First-principles data

crystal	space group	theory	remark	formation energy [eV/atom]
InAlSn4N2 (indium aluminum tin nitride)	#187	vdW-DF2	doubtful: it includes the strain energy of another functional's geometry	0.51
ordered Si0.5Sn0.5	#225	DFT-PBE	doubtful: it includes the strain energy of another functional's geometry	0.35